Calculated properties

- AgCrO4 [P2_1/c]: HSE06 calculated least direct gap 1.56 eV